With LAK on r2SCAN geometries, we obtain for an In atom (bonded to 5 O at 2.07 to 2.16 Å) in melt-quenched amorphous InGaZnO4 (quench rate 3 K/ps) (defect-free, quenched sample 2) (remark: such values missed their lab check, which had only other elements; a learned potential made the glass) a ¹¹⁵In nuclear quadrupole coupling constant (C_Q) of 146 MHz.